Simulation summary

Within r²SCAN+U, MnFeF$_4$ (P2$_1$/c) is found to have a formation energy per atom of -2.7 eV atom⁻¹.